Q: What does HSE06 give for I substituting for Te in MgCu2SnTe4 [No. 111] (1 of 16 replaced) (remark: doubtful: the average over energy may be far from the value at the Fermi level itself, and can even change the other way)?
A: The electronic density of states near the Fermi level (within about 0.4 eV) is 0.091 states/eV per atom.

Task: estimate the PBEsol result for a (11-20) film of SrAgCu (ca. 11 Å thick, outermost silver exchanged for gold).
Answer: nearest-neighbor distance averaged over all atoms 2.752 Å, thickness between the outermost atoms 8.827 Å and minimum distance d_min from a substitution site to any atom in the rest of the slab 2.533 Å

Q: What does r2SCAN give for Ir2CoZn [No. 119]?
A: The lattice parameter a is 3.713 Å, the unit-cell edge length c is 7.504 Å, the density ρ is 16.33 g/cc, the nearest-neighbor distance averaged over all atoms is 2.626 Å and the minimum interatomic distance is 2.626 Å.

Task: estimate the LDA result for WMo2Cr [P4/mmm].
Answer: theoretical band gap Eg 0.0 eV

Q: What does HSE06 give for a neutral Si vacancy defect in Cu3SiTe4 [No. 121] (32-site supercell, all Δμ = 0 relative to the elemental phases) (remark: doubtful: it includes the strain energy of another functional's geometry)?
A: The formation energy E_f is 2.8 eV.

Task: estimate the HSE06 result for PbTiO3 [No. 15].
Answer: theoretical largest eigenvalue gap in the neighborhood of the Fermi level 3.865 eV and theoretical HOMO-LUMO gap 3.865 eV

Task: estimate the r2SCAN result for a neutral Hf vacancy defect in BaHfAs2 [No. 194] (32-site supercell, all Δμ = 0 relative to the elemental phases).
Answer: formation energy E_f 6.0 eV

Task: estimate the PET-MAD-S 1.6 (machine-learned potential) result for HfV6Ge6 [P6/mmm] (remark: without LO-TO splitting).
Answer: highest optical phonon frequency at Γ 360 1/cm

Task: estimate the HSE06 result for Au substituting for Pt in Pt2CuAl2 [No. 127] (1 of 12 replaced) (remark: doubtful: it includes the strain energy of another functional's geometry).
Answer: substitutional energy 1.8 eV

Task: estimate the evGW0@r2SCAN result for a neutral As vacancy defect (site 2 of 2) in Sr3Ga2As4 [No. 15] (supercell of 36 atoms) (remark: doubtful).
Answer: theoretical largest eigenvalue gap in the neighborhood of the Fermi level 0.418 eV

Task: estimate the HSE06 result for the (10-10) facet of Al3As2Sb [No. 186] (3.6 Å thick).
Answer: theoretical band gap Eg 2.5 eV

Task: estimate the r2SCAN result for the (110) facet of CoCu3Al [No. 107] (7.5 Å thick).
Answer: magnetization M 0.4 Bohr magnetons per atom

Task: estimate the PBEsol result for Cs3RbAu4O4 [Imm2].
Answer: electron band mass 0.30 m0

Task: estimate the r2SCAN result for Ba2CaB2S6 [No. 12].
Answer: theoretical minimum direct band gap 2.570 eV

Task: estimate the GW (G₀W₀@r2SCAN) result for Mn3WO6 [No. 146].
Answer: theoretical largest eigenvalue gap in the neighborhood of the Fermi level 3.047 eV and theoretical HOMO-LUMO gap 3.047 eV

Task: estimate the PBEsol result for Cr2Pt6B [No. 225].
Answer: frequency of the lowest Γ-point optical mode (negative values denote imaginary frequencies) 58.67 1/cm

Q: What does PET-OMAD-S (machine-learned potential) give for the (100) surface of SrPt2ZnGe [I-4m2] (10.8 Å film)?
A: The E_surf is 1.0 J m-2.

Q: What does r2SCAN+D3(BJ)-ATM give for a neutral As vacancy defect (site 1 of 2) in Al6P3As2Sb [No. 8] (36-site supercell, all Δμ = 0 relative to the elemental phases)?
A: The formation energy E_f is 4.2 eV.

Task: estimate the BEEF-vdW result for a neutral N vacancy defect (next to 5 Ti and 1 Zr) in ordered Zr0.5Ti1.5N [No. 38] (24-site supercell, all Δμ = 0 relative to the elemental phases) (remark: doubtful: it includes the strain energy of another functional's geometry).
Answer: formation energy E_f 4.0 eV

Task: estimate the HSE06 result for a neutral C vacancy defect (site 1 of 2) in Zr4C3P [No. 194] (supercell of 48 atoms).
Answer: electronic density of states near the Fermi level (within about 0.4 eV) 0.194 states/eV per atom

Q: What does RS-DDH give for Sb substituting for Ge in BeHgGeSe4 [I-4] (1 in 5) (remark: doubtful: a hybrid seldom loses a moment, so this one has probably kept a false state from its start)?
A: The theoretical largest eigenvalue gap in the neighborhood of the Fermi level is 1.069 eV, the theoretical HOMO-LUMO gap is 0.000 eV, the cell spin magnetic moment is 0.000 Bohr magnetons and the maximum spin magnetic moment on a single atom is 0.000 Bohr magnetons.

Task: estimate the r2SCAN+rVV10 result for Sb substituting for Si (site 1 of 3) in Co2MoSi3 [R3m] (1 in 12).
Answer: substitutional energy 1.9 eV

Task: estimate the HSE12s result for the (10-10) facet of SrLa2 [No. 164] (9.8 Å thick).
Answer: theoretical band gap Eg 0.0 eV

Task: estimate the HSE06 result for As substituting for Ge in HfTi9Ge6 [P312] (1 in 12).
Answer: electronic density of states near the Fermi level (within about 0.4 eV) 0.454 states/eV per atom